Calculated properties

When Pt2Ra (space group Fd-3m) is calculated with r2SCAN, the width of the hyperbolic range of photon energy is 0.00 eV, the chroma C* is 18, the lightness L* is 81, the redness a* is -10, the yellowness b* is 15 and the least plasma energy over polarisations is 3.10 eV.

We ran GW (G0W0@r2SCAN) on NaCsAsH (space group P3m1) and found that its calculated band gap is 2.35 eV.

When Mn2BaN2 (space group I4/mmm) is calculated with r2SCAN, the density is 6.28 g/cm³, the energy above competing phases is 12 meV/atom and the cohesive energy is 4.28 eV/atom.

We ran r2SCAN+rVV10 on HeBiCl3 (space group R3c) and found that its formation energy is -0.92 eV per atom.

We ran r2SCAN on PbIrNaH6 (space group F-43m) and found that its electronic permittivity by r2SCAN is 5.10.

We ran PBEsol on WVP2 (space group P6_3/mmc) and found that its magnetic moment is 0.00 μB per atom.

We ran PBEsol on TcMoW2 (space group Fm-3m) and found that its logarithmic mean energy of the phonons that couple is 17.8 meV, its London penetration depth without defects is 41 nm, its coherence length without defects is 44 nm, its spread of the superconducting gap over the Fermi surface is 46 % and its product of λ and the phonons' mean square energy is 324 meV².

When NaCl-type ThP is calculated with anisotropic Eliashberg theory in PBEsol, the superconducting temperature by anisotropic Eliashberg theory is 0.0 K.

We ran r2SCAN on FeCu3 (space group P4/mmm) and found that its largest atomic moment is 3.08 μB, its magnetisation is 0.00 T, its size of the spin polarisation at Fermi level is 0.0 % and its lead of parallel spins over the best other order is -133 meV per magnetic atom.

When GaInHgSe2 (space group P3m1) is calculated with an independent-particle absorption spectrum (r2SCAN+rVV10, shifted to HSE06's gap), the birefringence at 589 nm is 0.231, the refractive index at 589 nm is 3.14 and the calculated height of the onset of absorption above the band gap is 0.15 eV.

When HfC2N4 (space group Pnnm) is calculated with r2SCAN+rVV10, the formation energy is -0.60 eV per atom.

When Ca3LuPd4 (space group Im-3m) is calculated with PBEsol, the mean linear thermal expansion at 300 K in the full quasi-harmonic approximation by PBEsol is 19.6 10⁻⁶/K and the share of the other modes' expansion at 300 K that stiffening modes cancel, by PBEsol is 0.0 %.

When Mg3GeSe4 (space group R3m) is calculated with r2SCAN+rVV10, the volume is 20.9 Å³ per atom.

When ThZnTeO6 (space group P312) is calculated with r2SCAN, the magnetic moment is 0.00 μB per atom.

When FrB3O5 (space group P2_12_12_1) is calculated with r2SCAN, the volume is 14.0 Å³ per atom.

We ran linear response in PBEsol on NaLi4 (space group R-3m) and found that its electron-phonon coupling λ is 0.34.